Calculated properties

harmonic transition-state theory on RPBE//rev-vdW-DF2 predicts that HCl* dissociation into Cl* and H* on CO-covered Rh(111) (CO coverage 7.9 nm⁻²) (surface cell area 1.01 nm²) (remark: the reactant is unbound in this method, so this means little) has a log10 of the forward rate constant in s⁻¹ at 200 °C of 11.5, a log10 of the forward rate constant in s⁻¹ at 300 °C of 11.8 and a log10 of the forward rate constant in s⁻¹ at 400 °C of 12.0.
harmonic transition-state theory on r2SCAN+rVV10//rev-vdW-DF2 gives the surface reaction SiH$_2$Cl_ads → SiHCl_ads + H_ads on single-crystal Ir(111) (remark: the same calculation in rev-vdW-DF2 missed its lab check on barriers; the saddle is mainly another motion than the bond's breaking) a log10 of the forward rate constant in s⁻¹ at 200 °C of 11.9, a log10 of the forward rate constant in s⁻¹ at 300 °C of 12.0, a log10 of the forward rate constant in s⁻¹ at 400 °C of 12.1 and a log10(k$_{rev}$/s⁻¹) at 300 °C, per site at unit coverages of 2.4.
harmonic transition-state theory on RPBE//rev-vdW-DF2 gives the surface reaction CH$_3$NC(CH$_3$)NCH_ads → CH$_3$NC(CH$_3$)NC_ads + H_ads on single-crystal Ni(111) a log10 of the forward rate constant in s⁻¹ at 200 °C of 11.1, a log10 of the forward rate constant in s⁻¹ at 300 °C of 11.5, a log10 of the forward rate constant in s⁻¹ at 400 °C of 11.7 and a log10(k$_{rev}$/s⁻¹) at 300 °C, per site at unit coverages of 6.0.
harmonic transition-state theory on RPBE//rev-vdW-DF2 predicts that the reaction CHCCHC* → 2 CHC* on Ru(0001) precovered with 3.9 O per nm² (1.02 nm² cell) (remark: the layer rearranges into a higher form than its reference, and a lower one may exist) has a log10 of the forward rate constant in s⁻¹ at 200 °C of -2.5, a log10 of the forward rate constant in s⁻¹ at 300 °C of 0.3, a log10 of the forward rate constant in s⁻¹ at 400 °C of 2.4 and a log10(k$_{rev}$/s⁻¹) at 300 °C, per site at unit coverages of 3.5.
harmonic transition-state theory on rev-vdW-DF2 predicts that the reaction MoCp(NO)* → Mo(Cp)* + NO* on Mo(321) (remark: this method missed its lab check on barriers; a lower path, on which other bonds change too, may exist) has a log10 of the forward rate constant in s⁻¹ at 200 °C of 4.7, a log10 of the forward rate constant in s⁻¹ at 300 °C of 6.4, a log10 of the forward rate constant in s⁻¹ at 400 °C of 7.5 and a log10(k$_{rev}$/s⁻¹) at 300 °C, per site at unit coverages of 7.2.
harmonic transition-state theory on RPBE//rev-vdW-DF2 predicts that SiF$_2$I(ads) → SiFI(ads) + F(ads) on Si-terminated tetragonal WSi$_2$(112) has a log10 of the forward rate constant in s⁻¹ at 200 °C of 5.4, a log10 of the forward rate constant in s⁻¹ at 300 °C of 6.5, a log10 of the forward rate constant in s⁻¹ at 400 °C of 7.4 and a log10(k$_{rev}$/s⁻¹) at 300 °C, per site at unit coverages of 5.6.
harmonic transition-state theory on optB88-vdW//rev-vdW-DF2 predicts that Ta(CH$_3$)* + H* → Ta* + CH$_4$* on an Si-terminated TaSi$_2$(10$\bar{1}$2) slab (remark: the same calculation in rev-vdW-DF2 missed its lab check on barriers; the saddle is only one stage's, and another may be higher; DFT didn't follow the whole path) has a log₁₀(k$_1$/s⁻¹), forward step, per site with θ = 1 for each adsorbed reactant, T = 200 °C of 2.1, a log₁₀(k$_1$/s⁻¹), forward step, per site with θ = 1 for each adsorbed reactant, T = 300 °C of 4.0, a log₁₀(k$_1$/s⁻¹), forward step, per site with θ = 1 for each adsorbed reactant, T = 400 °C of 5.3 and a log10(k$_{rev}$/s⁻¹) at 300 °C, per site at unit coverages of 8.4.
harmonic transition-state theory on rev-vdW-DF2 gives the decomposition of surface-bound Co(CH$_3$C(O)CHC(CH$_2$)O)(acac) to adsorbed cobalt mono(acetylacetonate) and adsorbed CH$_3$C(O)CHC(CH$_2$)O on the cobalt (0001) surface (acac: acetylacetonate) (remark: this method missed its lab check on barriers; no saddle, and the path may rise further) a log10 of the forward rate constant in s⁻¹ at 200 °C of 6.0, a log10 of the forward rate constant in s⁻¹ at 300 °C of 7.2, a log10 of the forward rate constant in s⁻¹ at 400 °C of 8.1 and a log10(k$_{rev}$/s⁻¹) at 300 °C, per site at unit coverages of 9.4.
harmonic transition-state theory on r2SCAN+rVV10//rev-vdW-DF2 predicts that cleavage of fluorine from surface-bound SiH$_2$F, with SiH$_2$ and F both staying adsorbed, on C54-TiSi$_2$(111) terminated by silicon (remark: the same calculation in rev-vdW-DF2 missed its lab check on barriers) has a log10 of the forward rate constant in s⁻¹ at 200 °C of 8.7, a log10 of the forward rate constant in s⁻¹ at 300 °C of 9.4, a log10 of the forward rate constant in s⁻¹ at 400 °C of 9.9 and a log10(k$_{rev}$/s⁻¹) at 300 °C, per site at unit coverages of 9.8.
harmonic transition-state theory on RPBE//rev-vdW-DF2 gives the reaction SiN(CH3)2* → N(CH3)2* + Si* on Si-terminated PtSi(011) (axes b < a < c) a log10 of the forward rate constant in s⁻¹ at 200 °C of 11.7, a log10 of the forward rate constant in s⁻¹ at 300 °C of 11.9, a log10 of the forward rate constant in s⁻¹ at 400 °C of 12.1 and a log10(k$_{rev}$/s⁻¹) at 300 °C, per site at unit coverages of 7.5.
harmonic transition-state theory on optB88-vdW//rev-vdW-DF2 gives *Cu(C$_2$H$_4$) → *Cu + *C$_2$H$_4$ on Cu(111) (remark: the same calculation in rev-vdW-DF2 missed its lab check on barriers) a log10 of the forward rate constant in s⁻¹ at 200 °C of 5.8, a log10 of the forward rate constant in s⁻¹ at 300 °C of 7.1, a log10 of the forward rate constant in s⁻¹ at 400 °C of 8.1 and a log10(k$_{rev}$/s⁻¹) at 300 °C, per site at unit coverages of 12.4.
harmonic transition-state theory on optB88-vdW//rev-vdW-DF2 predicts that CHCHC* → CHCC* + H* on the N-terminated ε-TaN(10$\bar{1}$1) surface (remark: the same calculation in rev-vdW-DF2 missed its lab check on barriers; a much lower path may exist) has a log10 of the forward rate constant in s⁻¹ at 200 °C of -1.8, a log10 of the forward rate constant in s⁻¹ at 300 °C of 1.0, a log10 of the forward rate constant in s⁻¹ at 400 °C of 2.9 and a log10(k$_{rev}$/s⁻¹) at 300 °C, per site at unit coverages of -4.9.